DFT results

Formula & System & Method & Shortest Mg-Co distance [Å] & Shortest Mg-Si distance [Å] & Expansion normal to the boundary, relative to the clean one [Å] \\
\hline
Mg substituting for Si at the Σ11 (113)[1$\bar{1}$0] symmetric tilt grain boundary in fluorite CoSi$_{2}$ & boundary loaded with 1.07 solute atoms per nm² & DFT (r2SCAN) & 2.49 & 2.63 & 0.06 \\